FeAsO4 (P-1), at 300 K
functional: r²SCAN+U
phononic part of the thermal conductivity for heat flow along the crystallographic a axis: 7.5 W/mK
b-direction phonon thermal conductivity kph: 7.7 W/mK
lattice part of the thermal conductivity along c: 12 W/mK

monoclinic BaIn₂P₄O₁₄ (C2/c, monoclinic), evaluated at temperature T = 300 K
functional: r²SCAN
lattice thermal conductivity: 1.2 W/mK
lattice contribution to thermal conductivity in the isotopically pure limit: 1.2 W/mK
lattice thermal conductivity of a polycrystal with 100 nm grains: 1.1 W/mK
lattice thermal diffusivity: 0.61 mm²/s
heat capacity at constant volume (Cv): 2.03 MJ/(m³ K)
heat-capacity-weighted phonon–phonon linewidth in per cent of frequency: 3.4

M′-TaNdO₄, evaluated at temperature T = 600 K
functional: r²SCAN
phononic part of the thermal conductivity for heat flow along the crystallographic a axis: 4.0 W/mK
b-direction phonon thermal conductivity kph: 3.0 W/mK
lattice part of the thermal conductivity along c: 4.0 W/mK

Ca2LaNbO6 (Pc), at 300 K
functional: r²SCAN
phononic part of the thermal conductivity for heat flow along the crystallographic a axis: 1.5 W/mK
b-direction phonon thermal conductivity kph: 1.6 W/mK
lattice part of the thermal conductivity along c: 1.6 W/mK

tetragonal SnTiO₄ (I-4m2, tetragonal), evaluated at temperature T = 600 K
functional: r²SCAN
phononic part of the thermal conductivity for heat flow along the crystallographic a axis: 5.3 W/mK
b-direction phonon thermal conductivity kph: 5.3 W/mK
lattice part of the thermal conductivity along c: 2.8 W/mK

monoclinic VRbCsS₃ (C2/m, monoclinic), evaluated at temperature T = 300 K
functional: r²SCAN+rVV10
lattice thermal conductivity: 0.85 W/mK
lattice contribution to thermal conductivity in the isotopically pure limit: 0.85 W/mK
lattice thermal conductivity of a polycrystal with 100 nm grains: 0.70 W/mK
lattice thermal diffusivity: 0.69 mm²/s
heat capacity at constant volume (Cv): 1.22 MJ/(m³ K)
heat-capacity-weighted phonon–phonon linewidth in per cent of frequency: 5.0

monoclinic TiCr₂Na₂S₆ (C2/m, monoclinic), evaluated at temperature T = 300 K
functional: r²SCAN
lattice thermal conductivity: 3.2 W/mK
lattice contribution to thermal conductivity in the isotopically pure limit: 3.3 W/mK
lattice thermal conductivity of a polycrystal with 100 nm grains: 2.5 W/mK
lattice thermal diffusivity: 1.7 mm²/s
heat capacity at constant volume (Cv): 1.93 MJ/(m³ K)
heat-capacity-weighted phonon–phonon linewidth in per cent of frequency: 2.3

tetragonal In₃CuP₂S₂ (P-4m2, tetragonal), evaluated at temperature T = 600 K
functional: r²SCAN
phononic part of the thermal conductivity for heat flow along the crystallographic a axis: 3.6 W/mK
b-direction phonon thermal conductivity kph: 3.6 W/mK
lattice part of the thermal conductivity along c: 2.8 W/mK